Calculated properties

reaction AlH(dmap)* → Al(dmap)* + H* on Al-terminated θ-CuAl2(001), dmap: 1-dimethylamino-2-propoxide | RPBE//rev-vdW-DF2 (remark: the saddle has no imaginary mode on a rigid slab; the surface itself rearranges) | activation energy from the adsorbed reactant: 0.61 eV
Ta(CH3O)2(NH3)* → Ta(CH3OH)(CH3O)(NH2)* on the N-terminated ε-TaN(10-11) surface | RPBE//rev-vdW-DF2 | activation energy from the adsorbed reactant: 1.24 eV